According to r2SCAN+D4, BiHgO3 [R3] has a magnetic moment of 0.00 μB/atom.
According to PBE, DyPt₂Sb [Pnma, no. 62] (remark: 4f moments left out) has a magnetic moment of 0.00 μB/atom.